DFT results

With r2SCAN meta-GGA, we obtain for Cu3C (space group R-3c) (on the lattice of Ni3C) a density of states within about 0.4 eV of the Fermi level of 0.474 states/eV per atom. Calculations on TiP2S6 (space group R3) with rVV10 yield a calculated band gap of 1.22 eV.